DFT results

When NbWO<sub>4</sub> (Cmmm) is calculated with PET-MAD-S 1.6 (machine-learned potential), the bulk modulus B is 254 GPa.

When ordered Al<sub>0.75</sub>In<sub>0.25</sub>N (P-43m) is calculated with PET-OMat-S+D3(BJ) (machine-learned potential), the bulk modulus B is 181 GPa.

When Hf<sub>2</sub>Sn<sub>2</sub>Se<sub>7</sub>S (Cm) is calculated with MACE-MPA-0+D3(BJ) (machine-learned potential), the bulk modulus B is 25 GPa.

We ran PBEsol on CsCl-type CoAl and found that its bulk modulus B is 194 GPa. As measured, CoAl (Pm-3m) has a bulk modulus of 162 GPa (CsCl type).

When chalcopyrite CuAlSe<sub>2</sub> is calculated with PET-OMAD-S (machine-learned potential), the bulk modulus B is 70 GPa. When CuAlSe2 (I-42d) is measured, the bulk modulus is 84 GPa (chalcopyrite).

We ran PBE on LaNiZnSi (Cmmm) and found that its bulk modulus B is 90 GPa.

When Th (Fm-3m) is calculated with r2SCAN, the bulk modulus B is 55 GPa. Experimentally, it has a bulk modulus of 58 GPa (fcc, 298 K, from elastic constants).

We ran PET-OMAD-S (machine-learned potential) on ordered InP<sub>0.5</sub>Sb<sub>0.5</sub> (R3m) and found that its bulk modulus B is 50 GPa.

When CdZn4S5 (R3m) is calculated with PET-OMAD-S+D3(BJ) (machine-learned potential), the bulk modulus B is 77 GPa.

We ran PET-OMat-S (machine-learned potential) on Ta<sub>2</sub>Nb<sub>2</sub>CN<sub>3</sub> (P3m1) and found that its bulk modulus B is 314 GPa.

We ran SevenNet-l3i5 (machine-learned potential) on LiAgTaNbO<sub>6</sub> (R3) and found that its bulk modulus B is 90 GPa.

When Ni<sub>6</sub>Cd<sub>2</sub>HgPb<sub>3</sub> (P-6m2) is calculated with PET-OMat-S (machine-learned potential), the bulk modulus B is 94 GPa.

When W3GeSi5 (Cm) is calculated with PET-OMAD-S (machine-learned potential), the bulk modulus B is 210 GPa.

When Hf3ZrO8 (P21) is calculated with SevenNet-l3i5 (machine-learned potential), the bulk modulus B is 214 GPa.

When Zn<sub>4</sub>SnSiO<sub>8</sub> (F-43m) is calculated with PBEsol, the bulk modulus B is 176 GPa.

When KNaSb<sub>2</sub>O<sub>6</sub> (R3) is calculated with MACE-MPA-0 (machine-learned potential), the bulk modulus B is 51 GPa.

When YScNb<sub>2</sub>O<sub>8</sub> (P2) is calculated with MACE-MPA-0 (machine-learned potential), the bulk modulus B is 122 GPa.

We ran PET-OMAD-S (machine-learned potential) on IrPtSi2 (Pmc21) and found that its bulk modulus B is 202 GPa.

When SeS<sub>2</sub> (C2) is calculated with revPBE+D3(BJ) (remark: doubtful: it relaxed to a cell whose proportions differ from the given one's by over 8%), the bulk modulus B is 26 GPa.

We ran PBE on ZnGeN<sub>2</sub> (R3m) and found that its bulk modulus B is 145 GPa.

We ran PBE on zinc-blende Si<sub>0.5</sub>Ge<sub>0.5</sub> and found that its bulk modulus B is 74 GPa.

When Li<sub>2</sub>ScInO<sub>4</sub> (I-4m2) is calculated with SevenNet-0 (machine-learned potential), the bulk modulus B is 96 GPa.

We ran PBE on CaGa<sub>2</sub>GeTe (P6<sub>3</sub>mc) and found that its bulk modulus B is 39 GPa.

When GeC<sub>3</sub>Si<sub>12</sub> (R3) is calculated with PET-MAD-S 1.6 (machine-learned potential), the bulk modulus B is 115 GPa.

When BiSb<sub>3</sub>S<sub>4</sub>Br<sub>4</sub> (Pm) is calculated with PET-OMat-S+D3(BJ) (machine-learned potential), the bulk modulus B is 24 GPa.

When InGaTe5 (I-4) is calculated with PBEsol, the bulk modulus B is 21 GPa.

When La<sub>2</sub>HfTiO<sub>7</sub> (Imma) is calculated with MACE-MPA-0 (machine-learned potential), the bulk modulus B is 179 GPa.

When B<sub>6</sub>P<sub>4</sub>SbAs (C222) is calculated with PBEsol, the bulk modulus B is 151 GPa.

When CoCu (P4/mmm) is calculated with MACE-MPA-0 (machine-learned potential), the bulk modulus B is 163 GPa.

When Ga<sub>4</sub>AlAs<sub>4</sub>Sb (Imm2) is calculated with PET-OMat-S (machine-learned potential), the bulk modulus B is 57 GPa.

We ran PET-OMAD-S (machine-learned potential) on TiPtSiGe (Pmc2<sub>1</sub>) (remark: doubtful: it relaxed to a cell whose proportions differ from the given one's by over 8%) and found that its bulk modulus B is 148 GPa.

When ordered Si<sub>0.25</sub>Ge<sub>0.75</sub> (P-4m2) is calculated with Tersoff (force field), the bulk modulus B is 81 GPa.